Calculated properties

| Compound | Symmetry | Functional | Volume per atom [Å³ per atom] |
|---|---|---|---|
| RbPdAuCl4 | P2_1/c | DFT-r2SCAN | 27.9 |